## amorphous InGaZnO4 of low density (4.75 g/cm³), O atom (bonded to 1 In, 1 Ga and 1 Zn at 1.81 to 2.13 Å), defect-free, quenched sample 8
r²SCAN with semicore states results
remark: such values missed their lab check; a learned potential made the glass
C_Q (e²qQ/h) of ¹⁷O: 5.71 MHz